[HSE06] ScZrP2 (R-3m), (11-20) surface, 9.2 Å film (remark: doubtful: it includes the strain energy of another functional's geometry): surface energy = 1.6 J/m2
[SevenNet-0 (machine-learned potential)] monoclinic HfTiGe2O8 (Pm, monoclinic), N-for-O substitution (site 7 of 8), 1 in 32: substitution energy = 4.7 eV
[HSE06] tetragonal W4Ir5Zn (P4/mmm, tetragonal): calculated band gap = 0.0 eV
[HSE06] pyrochlore Gd2Sn2O7, Si-for-O substitution (next to 4 Gd), 1 in 28: substitution energy = 13.3 eV
[r2SCAN] orthorhombic La3Ag2NiGa2Sn (Amm2, orthorhombic): calculated band gap = 0.0 eV
[r2SCAN] trigonal Pt6NbAl8 (P-31m, trigonal), far pair: density of states within about 0.4 eV of the Fermi level = 0.299 states/eV per atom, interaction energy of the pair (negative for attraction) = -0.063 eV
[rev-vdW-DF2] trigonal TaW3Se5Te3 (P3m1, trigonal), Cl-for-Se substitution (site 1 of 5), 1 in 15: density of states within about 0.4 eV of the Fermi level = 0.364 states/eV per atom
[r2SCAN] trigonal HfNbWC3(11-20) slab (P3m1, trigonal), 7.9 Å film: surface energy = 3.1 J/m2
[PBEsol+DMFT] Ti4AgGa3 (P4/mmm): largest lasting moment of a d shell in the paramagnet = 0.329 μB, largest instantaneous moment of a d shell = 1.690 μB, mass enhancement of the quasiparticles = 1.316
[HISS] Y6Al2C (Fm-3m), (111) surface, 22.1 Å film (remark: doubtful: it includes the strain energy of another functional's geometry): surface energy = 1.0 J/m2
[r2SCAN] trigonal AuInBi(11-20) slab (P3m1, trigonal), 9.4 Å film (remark: doubtful): density of states within about 0.2 eV of the Fermi level = 0.370 states/eV per atom
[PET-MAD-S 1.6 (machine-learned potential)] orthorhombic TaW3Mo8(0 0 1) slab (Immm, orthorhombic), 9.4 Å film: surface energy = 3.5 J/m2